At the r²SCAN+rVV10 level, the reaction Si-Si + H2 → Si-H + H-Si of one molecule with one Si-Si bond in amorphous hydrogenated silicon-rich nitride (SiN:H) with 13 atomic percent hydrogen (simulation cell Si52N56H16) (at one 2.37 Å bond picked as typical, with the attacked Si bonded to 2 N and 2 Si, and the leaving Si to 1 H, 2 N and 1 Si at angles of 100°, 114° and 119° to the bond, in the product) (remark: the glass is a bond-switching model) shows an attacked silicon to leaving silicon distance of 3.00 Å, a d(Si–H) between the attacked atom and the attacking atom from the molecule of 1.55 Å, a distance between the molecule's attacking and transferred hydrogen atoms of 2.13 Å and a Si(leaving)–H(transferred) distance of 1.50 Å.